Calculated properties

With r²SCAN, we obtain for Ni2SnP (Pnma) a maximum ρλ over the transport axes of 25.2 ×10⁻¹⁶ Ω m².